First-principles data

Crystal, Space group, Functional, Remark, Result
Sc₂HfGaC, No. 123, r2SCAN, -, "electrons per atom (filled shells, Ga 4p) 2.8; band centre from the Fermi level (filled shells, Ga 4p) -2.06 eV; electrons per atom (filled shells, C 2p) 3.5; band centre from the Fermi level (filled shells, C 2p) -3.22 eV"
P₄ON₆, No. 58, r2SCAN, -, nearest neighbours (P–N) 1.56 Å; nearest neighbours (P–O) 1.58 Å
Ba2VSi2O8, P4bm, HSE06, -, calculated band gap 4.1 eV
Mg2InAl, R-3m, r2SCAN, -, width of hyperbolic range 0.00 eV; mean interband ε2 from 800 to 2500 nm 39
SrMgZnAl₂, No. 44, r2SCAN, -, nearest neighbours (Zn–Al) 2.56 Å; nearest neighbours (Mg–Zn) 2.70 Å; nearest neighbours (Sr–Zn) 3.39 Å
ThNb3O9, P21/m, r2SCAN, -, magnetic moment 0.1 μB per atom
Ba₂AuAs, No. 160, r²SCAN+rVV10, -, bulk modulus 28 GPa
Li₂BaSbH, No. 63, r²SCAN shifted to the HSE06 gap, -, refractive index at long wavelengths 2.75; electronic permittivity 7.57; refractive index at 589 nm 3.30; birefringence at long wavelengths 0.114; birefringence at 589 nm 0.500; onset of direct absorption at 1 per μm 1.68 eV
Co2ZrGe4O12, P4/nbm, r²SCAN+U, -, "electrons per atom (filled shells, Co 3d) 7.2; band centre from the valence band top (filled shells, Co 3d) -2.52 eV; electrons per atom (filled shells, Zr 4d) 1.7; band centre from the valence band top (filled shells, Zr 4d) -4.20 eV; electrons per atom (filled shells, Ge 4s) 0.5; band centre from the valence band top (filled shells, Ge 4s) -8.16 eV"
Li₄ZnSeO₆, No. 5, r²SCAN+SOC, -, valence spin splitting 4 meV; conduction spin splitting 0.00 meV
Ca₂ZrTiGe₂O₁₀, No. 2, HSE06, -, calculated least direct gap 5.08 eV; calculated band gap with spin-orbit coupling 4.93 eV
PtAu₂Sn₈, No. 12, r2SCAN, "metallic, and in good metals electrons carry most of the heat", bulk over shear modulus 3.86; longitudinal sound speed 3.04 km/s; transverse sound speed 1.33 km/s; mean sound speed 1.51 km/s; Debye temperature 153 K; minimum lattice thermal conductivity 0.37 W/(m K)
CuAu₇Ga₂Sb₂, No. 139, r2SCAN, -, formation energy 0.0 eV per atom
TlUOsO₆, No. 74, HSE06, -, calculated band gap 1.7 eV
NdBO3, P-1, r2SCAN, -, hole mass (at 6° from [1−1−1]) 1.8 m_e; hole mass (at 6° from [01−1]) 2.4 m_e; hole mass (at 22° from [111]) 11 m_e
La₂Co₂In₂C, No. 12, r2SCAN, -, plasma frequency 2.73 eV; rms Fermi velocity 3.05 ×10⁵ m/s; resistivity times mean free path 21.9 ×10⁻¹⁶ Ω m²; lowest plasma frequency 1.91 eV; highest plasma frequency 3.44 eV; resistivity times mean free path along best axis 14.5 ×10⁻¹⁶ Ω m²